Computed values

We ran SCAN on ScInAl2N4 [R-3m] and found that its theoretical smallest direct gap is 2.784 eV. We ran DFT-PBEsol on orthorhombic molybdenum zinc boride (MoZnB4) [No. 71] and found that its longitudinal speed of sound in a polycrystal is 7.933 km/s, its transverse speed of sound in a polycrystal is 4.277 km/s and its elastic Debye temperature is 690.8 K. We ran DFT-PBEsol on trigonal calcium bismuth oxide (CaBi2O6) [No. 162] ((0001)-plane biaxial strain: +1%) (remark: without LO-TO splitting) and found that its top optical phonon is 554 cm-1. We ran DFT-r2SCAN on monoclinic Mg8Ni3Rh intermetallic [No. 12] and found that its energy of formation is -0.16 eV/atom. When tetragonal Hf3RuIn2 intermetallic [No. 123] is calculated with DFT-PBEsol, the phonon-limited resistivity at 300 K is 73.0 μΩ cm. When trigonal MgIr2Sn2 intermetallic [No. 164] ((11-20)-plane biaxial strain: -1.5%) is calculated with DFT-PBEsol (remark: without LO-TO splitting), the top optical phonon is 318 cm-1. We ran vdW-DF-cx on monoclinic Na3LiB2F10 [No. 12] and found that its volume is 12.9 Å³/atom. When tetragonal sodium lithium sulfide (NaLiS) [No. 129] is calculated with DFT-PBEsol, the theoretical smallest direct gap is 3.099 eV. We ran DFT-r2SCAN on TiSn3S6Se2 [R-3m] and found that its energy of formation is -0.69 eV/atom. We ran DFT-HSE06 on tetragonal TiRh4Zn2Al intermetallic [No. 123] and found that its theoretical band gap is 0.00 eV. When orthorhombic TiSi3C4 [No. 25] (biaxially strained by +1% in the (001) plane, cell otherwise fixed) is calculated with DFT-PBEsol, the static permittivity is 15.2. When tetragonal ZrSi3C4 [No. 115] is calculated with DFT-PBEsol (remark: doubtful: the cell is unstable against strain in DFT), the elastic constant C11 is 403.0 GPa, the elastic constant C12 is 41.16 GPa, the elastic constant C13 is 131.8 GPa, the elastic constant C33 is 330.4 GPa and the elastic constant C44 is -61.15 GPa. We ran DFT-PBEsol on monoclinic scandium yttrium aluminum nitride (ScY2AlN4) [No. 10] and found that its volume is 12.1 Å³/atom. We ran WC on orthorhombic Au4CuSn3 intermetallic [No. 25] and found that its density of states within about 0.2 eV of the Fermi level is 0.355 states/eV per atom. We ran MACE-MPA-0 (machine-learned potential) on rhombohedral LaNiCuGa intermetallic [No. 160] and found that its shear modulus (Hill average) is 28.53 GPa, its Young's modulus (Hill average) is 75.72 GPa, its elastic constant C11 is 128.5 GPa, its elastic constant C12 is 60.65 GPa, its elastic constant C13 is 47.21 GPa and its elastic constant C33 is 99.33 GPa. We ran OFR2 on tetragonal magnesium manganese oxide (MgMnO2) [No. 123] (remark: not the ground state) and found that its density of states within about 0.4 eV of the Fermi level is 0.148 states/eV per atom, its spin polarisation near the Fermi level is 36.98 % and its largest spin moment on one atom is 4.406 μB.